Relaxed structures from a DFT study of In on Si's site near the interface of amorphous SiO2 on amorphous InGaZnO4

They can include metastable forms and reference structures, such as a clean host or a free molecule. Learned potentials proposed many of the starting structures, and made any amorphous part.

A periodic cell (Ga40In41O300Si69Zn40, charge -1), relaxed in HSE06:
490
Lattice="11 11 0 -11 11 0 0 0 26.3236" pbc="T T T"
Si 9.456 10.153 0.025
Si -1.793 10.044 0.097
Si 2.914 7.948 0.179
O -3.475 10.09 0.17
O -1.042 11.422 0.219
O 9.911 11.64 0.193
O -4.729 15.402 0.19
O -6.3 10.036 0.254
O 7.796 10.014 0.298
Zn -1.761 13.103 0.318
O -6.066 12.798 0.4
O 6.965 12.955 0.383
Zn -1.884 2.298 0.467
O -3.712 12.928 0.541
Zn 0.394 16.746 0.5
O 1.585 18.389 0.512
Zn 0.512 5.895 0.607
O 4.756 14.673 0.568
O 6.817 7.297 0.739
O 1.37 7.766 0.694
Ga 6.418 11.242 0.716
O 2.134 13.551 0.737
O -1.395 6.206 0.782
Ga -4.877 11.355 0.768
O 2.218 2.456 0.924
In -5.612 5.738 0.894
In 5.118 6.116 0.912
O -8.951 10.29 0.902
O -1.54 17.017 0.878
O 2.896 10.686 1.044
O -4.349 7.376 1.126
O -0.832 20.111 1.058
O 4.09 8.066 1.328
O -1.246 9.084 1.314
In -2.19 18.649 1.822
Ga 1.002 19.764 1.835
In -2.455 7.484 1.995
O -1.737 14.18 1.973
Zn 2.957 14.89 2.005
O -1.952 3.264 2.141
Ga 0.513 8.677 2.166
In 1.964 12.031 2.246
O 1.058 15.784 2.203
Zn 2.699 3.912 2.252
O 0.934 4.827 2.296
In -9.127 11.952 2.28
O 5.983 10.871 2.435
O -5.002 10.849 2.523
O 4.196 5.267 2.57
Zn 4.507 9.467 2.594
Zn -6.427 9.415 2.651
O 4.29 16.369 2.663
Zn -3.192 13.345 2.85
Ga -0.37 3.634 2.941
O -8.354 8.436 2.871
Ga -0.261 14.629 2.881
O 0.65 10.417 3.031
O -0.154 18.515 3.022
O -0.513 7.367 3.164
O -5.011 13.812 3.177
O 5.971 13.812 3.218
O 0.703 21.262 3.174
O 0.39 2.023 3.339
O 2.021 8.278 3.273
Zn 7.821 13.434 3.313
O -7.544 10.915 3.398
O 3.175 13.469 3.432
O 8.099 8.588 3.492
O 0.575 13.113 3.479
O 3.472 10.782 3.597
O -7.919 13.532 3.574
Zn 3.494 7.062 3.731
O -3.02 8.533 3.748
Ga -5.529 15.465 3.747
Zn 3.626 17.973 3.746
Zn -3.637 10.331 3.83
Zn 7.341 10.318 3.808
Ga 5.518 15.48 3.808
O -4.088 16.587 3.789
O -4.031 5.609 3.934
Zn 0.739 16.97 3.855
In -6.013 12.218 4.028
Zn 0.642 6.001 4.055
O -2.508 11.919 4.077
In 4.977 12.176 4.053
O 5.021 8.205 4.202
Ga -8.812 9.807 4.19
O 8.504 11.853 4.193
O -5.957 8.247 4.263
Ga 2.032 9.857 4.293
O -0.719 15.568 4.462
O -0.733 4.503 4.578
In -0.465 11.669 4.598
In -0.418 0.618 4.667
Zn 6.73 7.39 4.664
In -1.166 19.162 4.755
Zn -4.292 7.38 4.899
In -1.285 8.177 4.92
O 2.342 17.147 4.93
O 2.351 6.077 4.953
Ga 2.448 13.167 5.14
O -4.848 10.937 5.292
O 6.151 10.874 5.276
Ga -8.498 13.166 5.279
In -2.691 15.938 5.282
In -2.677 4.906 5.428
O -6.306 15.562 5.432
O -9.344 11.541 5.459
O 1.624 11.533 5.452
O 4.698 15.586 5.458
O -0.454 9.847 5.64
O -3.822 14.24 5.701
O 7.194 14.17 5.655
O -2.591 17.966 5.665
O -0.595 20.833 5.698
O -8.448 8.999 5.752
O 2.605 9.019 5.834
O -2.534 6.897 5.945
O -6.796 12.84 5.948
O 4.151 12.862 5.918
Zn 4.948 9.289 5.951
Zn -5.978 9.36 5.971
O 0.112 7.021 6.115
O 0.085 18.028 6.096
O 1.786 14.549 6.215
O -0.985 1.841 6.323
O 1.8 3.535 6.341
Ga 3.095 4.966 6.297
In 7.84 12.241 6.337
In -3.185 12.299 6.264
O -1.009 12.888 6.257
Zn -0.218 14.679 6.273
Ga 3.067 15.961 6.27
Zn -0.201 3.624 6.394
Ga 1.802 18.509 6.524
Ga 1.819 7.53 6.561
Ga 5.577 14.541 6.766
Ga -5.409 14.559 6.766
O -4.821 7.992 6.969
O 6.131 7.991 6.989
O -1.642 15.826 7.233
O -1.611 4.77 7.334
In -9.041 10.469 7.296
O -2.834 10.527 7.325
In 1.978 10.483 7.323
O 2.894 17.351 7.447
O 2.904 6.359 7.474
Zn -0.978 9.871 7.544
O 8.115 10.543 7.494
Ga -1.02 17.604 7.541
Ga -1.047 6.61 7.553
O -6.796 10.154 7.582
O 4.221 10.166 7.597
Ga 4.441 11.984 7.648
O -4.929 12.842 7.64
O 6.053 12.85 7.626
Zn -1.028 20.818 7.583
O -4.479 4.928 7.714
Ga -6.547 11.978 7.683
O -4.519 15.946 7.757
Ga -3.498 8.899 7.863
Ga 7.446 8.874 7.88
O -7.067 14.886 7.899
O 3.916 14.89 7.89
O -1.803 8.172 8.232
O 1.5 8.617 8.245
O -8.313 12.248 8.217
O 2.697 12.26 8.238
O -1.865 19.105 8.19
O 1.523 19.603 8.202
Zn -0.72 12.673 8.286
Zn -0.728 1.626 8.361
Zn -5.301 6.654 8.411
Zn 5.648 6.659 8.398
O 0.255 11.015 8.433
O -2.57 13.263 8.447
Ga 2.325 3.014 8.459
O -10.756 10.957 8.456
O 8.414 13.233 8.47
Ga 2.328 14.021 8.465
Ga -3.091 4.034 8.623
Ga -3.089 15.06 8.579
O 0.5 14.26 8.722
O 0.488 3.225 8.769
O 0.305 6.148 8.815
O 0.318 17.153 8.802
In 2.252 6.954 9.43
Ga -4.235 12.524 9.402
Ga 6.745 12.505 9.413
In 2.266 17.964 9.405
O -6.67 7.646 9.499
O 4.304 7.641 9.513
O 6.821 9.138 9.617
O -4.167 9.186 9.57
Ga -0.262 4.655 9.689
In -6.279 9.629 9.721
In 4.722 9.62 9.724
O -6.017 11.72 9.714
O 4.984 11.719 9.72
Ga -0.256 15.663 9.679
Zn -6.214 15.099 9.803
Zn 4.768 15.083 9.816
O 6.562 14.326 9.944
O -2.085 15.898 9.912
O -2.092 4.866 9.958
Zn 0.868 9.617 10.001
O -4.421 14.329 9.954
Zn 0.873 20.637 10.003
O -7.927 14.019 10.249
O 3.067 14.029 10.253
O -4.688 6.199 10.448
O -4.706 17.177 10.46
O 3.48 5.553 10.587
O 3.485 16.565 10.572
O 2.811 10.116 10.743
O -8.18 10.125 10.755
O -3.363 11.757 10.823
O 7.629 11.754 10.837
In -2.688 9.749 10.894
In 8.306 9.748 10.903
O -0.719 10.362 10.857
O 10.279 10.359 10.893
In -7.868 12.126 11.017
In 3.118 12.117 10.985
O 1.371 7.975 11.122
O 1.37 18.991 11.094
Ga -3.075 5.834 11.245
Ga -3.077 16.843 11.223
O 0.518 4.955 11.34
Ga -6.223 6.743 11.318
Ga 4.769 6.731 11.327
O 0.519 15.965 11.329
O -1.23 2.497 11.482
Zn 2.356 4.272 11.542
O -1.238 13.516 11.45
Zn 2.352 15.288 11.536
O -1.997 7.235 11.703
O -2.001 18.251 11.688
In -3.264 13.672 11.809
In 7.742 13.656 11.823
Ga -0.41 0.892 11.905
Ga -0.417 11.907 11.856
O 1.285 1.585 12.04
O 4.747 8.493 12.04
O 1.276 12.597 12.002
O -6.257 8.502 12.064
In 0.13 6.881 12.38
O -5.265 13.501 12.387
O 5.725 13.518 12.36
In 0.122 17.905 12.351
O -3.393 4.623 12.595
Zn -0.439 14.837 12.637
O -3.39 15.635 12.583
Zn -0.413 3.821 12.658
In -8.304 8.92 12.724
In 2.689 8.904 12.713
O -3.43 9.505 12.808
O 7.585 9.493 12.827
O 4.568 5.705 13.089
O -7.379 12.129 13.083
O 3.605 12.138 13.053
O 4.584 16.713 13.054
O 2.2 6.847 13.412
O -1.07 11.046 13.417
O 2.209 17.865 13.37
O 2.463 4.158 13.472
Zn -2.485 7.918 13.517
Ga -5.243 9.208 13.532
Ga 5.765 9.189 13.498
O 9.937 11.033 13.467
Si 5.116 12.538 13.524
O 2.476 15.178 13.466
Zn -2.48 18.901 13.524
O 5.932 11.136 13.63
Si -5.875 12.542 13.569
O -0.687 5.473 13.718
O -0.592 8.386 13.695
O 1.375 10.133 13.736
O -5.055 11.141 13.7
O -0.733 16.495 13.67
O -0.586 19.378 13.722
O -9.614 10.121 13.767
Zn -3.08 11.216 13.806
Zn 7.912 11.19 13.839
Si 3.126 5.608 13.917
In -5.036 15.221 13.893
In 5.96 15.216 13.892
Si 3.14 16.634 13.878
In 1.938 2.058 14.048
O -2.745 13.117 14.045
In 1.927 13.057 14.015
O 8.244 13.094 14.042
Si -0.154 9.876 14.133
O -0.117 2.671 14.187
O -0.114 13.688 14.158
Si -0.142 20.862 14.173
O 6.67 7.75 14.382
O -4.326 7.771 14.387
O -6.897 9.241 14.538
O 4.091 9.199 14.467
O 5.1 13.532 14.768
O -5.894 13.55 14.8
Si -1.514 2.545 15.006
Si -1.495 13.556 15.004
Si -1.214 5.449 15.243
Si -1.203 16.471 15.213
O -2.326 6.64 15.396
O -2.325 17.647 15.418
O -4.628 5.314 15.506
O 3.429 5.594 15.504
O -4.608 16.293 15.516
O 3.467 16.674 15.457
O -1.888 4.021 15.571
Si -3.968 6.735 15.599
O -1.838 15.036 15.583
Si -3.974 17.725 15.605
O -0.613 10.018 15.693
O -0.568 21.019 15.745
Si 4.081 9.673 16.025
O -8.868 12.998 16.025
O 2.06 12.981 16.001
Si -6.907 9.704 16.107
O 0.078 16.767 16.137
O -1.249 1.549 16.247
O 0.007 5.705 16.248
O 5.418 10.563 16.195
O -1.221 12.544 16.23
O -5.584 10.603 16.323
O -3.072 10.812 16.437
O 7.936 10.768 16.366
O 2.788 10.512 16.45
O -8.206 10.526 16.568
Si -1.46 11.003 16.643
Si 9.538 11.004 16.652
Si 3.596 5.095 17.043
O -4.298 7.409 17.021
O 6.659 7.396 17.021
O 4.229 8.443 17.038
O 4.434 14.744 17.009
Si 3.654 16.131 16.972
O -6.729 8.455 17.099
Si 6.542 11.188 17.139
Si 2.503 11.964 17.137
O -6.576 14.736 17.139
Si -8.504 12.004 17.209
Si -4.44 11.199 17.265
O 6.351 12.785 17.273
O -4.677 12.782 17.464
O 2.16 15.952 17.58
Si 0.65 16.514 17.612
O 2.098 4.928 17.652
Si 0.581 5.476 17.728
Si 5.263 7.5 17.836
Si -5.681 7.498 17.858
O 3.843 12.416 17.948
Si 5.016 13.523 17.854
O 4.517 17.108 17.93
O 4.45 6.124 17.96
Si -6.01 13.539 18.037
O -7.204 12.442 18.097
O -1.032 10.69 18.155
O 9.896 10.759 18.194
O 1.37 11.774 18.275
O -9.732 11.891 18.262
O 0.647 17.959 18.348
O 0.571 6.93 18.44
O -0.316 15.482 18.393
O -0.389 4.476 18.562
O 6.494 10.556 18.615
O -4.388 10.504 18.724
Si -0.019 11.591 19.047
Si -0.08 0.65 19.091
O -0.807 12.987 19.206
O -5.18 8.058 19.3
O 5.733 8.125 19.256
O 5.459 14.085 19.314
O -0.903 2.01 19.406
O -5.55 14.122 19.486
O 2.609 8.122 19.647
Si -0.543 14.499 19.649
O 2.723 19.13 19.578
Si 5.865 9.656 19.787
Si 1.345 18.297 19.75
Si -0.578 3.521 19.853
Si 1.23 7.296 19.857
Si -5.003 9.574 19.883
O 4.347 10.054 20.21
O -6.519 9.98 20.289
O 3.217 3.874 20.474
O -10.744 10.871 20.456
O 0.22 10.907 20.48
O 1.713 16.904 20.465
O 0.766 14.46 20.575
O 3.26 14.678 20.582
Si 4.859 14.801 20.612
O -1.773 15.014 20.557
O 0.372 19.23 20.644
O 0.768 3.434 20.699
O 1.518 5.942 20.661
O 0.243 8.268 20.695
Si -6.207 14.89 20.747
O 5.165 16.39 20.705
Si -7.539 8.861 20.829
Si 3.38 8.916 20.837
O -1.746 4.094 20.862
O 5.207 5.443 20.913
O 6.78 9.861 21.083
Si 1.926 15.428 21.062
Si 1.903 4.457 21.197
O -4.157 9.688 21.243
Si 0.639 9.668 21.419
Si 0.751 20.643 21.363
O -6.851 7.697 21.733
O 4.215 7.848 21.701
O -8.664 9.656 21.66
O 2.234 9.654 21.718
O 5.452 14.099 21.93
Si -5.976 6.367 21.983
Si 5.178 6.589 22.07
O 6.718 7.108 22.097
O -5.831 14.121 22.123
Si -2.057 14.881 22.139
O -4.457 6.8 22.292
O -3.237 13.821 22.373
Si -1.92 4.007 22.465
Si 6.979 10.387 22.594
O -4.89 11.775 22.743
O 1.939 15.622 22.656
O -2.459 16.331 22.712
O 2.028 4.495 22.764
O -2.105 8.026 22.802
O -0.129 9.768 22.827
Si -4.198 10.315 22.76
O 8.583 10.55 22.79
O 6.333 11.845 22.822
O -1.882 18.943 22.777
O 0.057 20.718 22.804
Si -4.676 13.356 22.942
O 7.918 13.968 22.866
O -0.722 14.481 22.948
Si 6.396 13.428 23.026
Si -3.002 17.805 22.991
O -2.629 10.577 23.136
O -0.523 3.673 23.168
O -2.363 5.442 23.186
Si -3.168 6.9 23.202
O 4.381 16.494 23.211
Si -1.419 20.4 23.306
O 4.755 6.035 23.503
Si -1.558 9.42 23.458
O 6.391 9.357 23.664
O -4.885 9.329 23.815
Si 2.934 16.035 23.841
In 3.082 5.177 24.299
O -4.721 13.734 24.514
O 5.867 13.818 24.509
Si -0.345 14.656 24.518
Si 0.163 3.739 24.645
O 2.43 17.374 24.587
O -3.353 17.778 24.596
O -3.541 6.982 24.779
O 3.004 14.72 24.799
O 1.146 2.49 24.865
O 0.696 13.434 24.858
O -1.432 20.397 24.918
O -8.188 9.003 25.102
O -1.434 9.228 25.052
O 2.974 11.991 25.082
O 0.204 16.033 25.071
O 0.888 5.116 25.159
O -8.022 11.731 25.265
O -7.403 14.461 25.271
O -1.815 14.476 25.278
In 6.707 8.557 25.426
O 3.052 9.139 25.383
Si 2.22 13.421 25.435
O -1.209 3.655 25.578
In -2.357 5.403 25.561
Si -8.421 13.281 25.649
In -4.846 8.527 25.695
Si 2.763 18.486 25.691
O 5.138 10.555 25.939
Si 3.493 10.656 25.886
In -2.821 16.201 25.872
O 3.417 6.471 25.955
Si -7.86 10.315 26.009
Si -4.953 13.79 26.113
Si 6.055 14.184 26.071
O -4.067 4.553 26.241
O -6.692 7.186 26.177
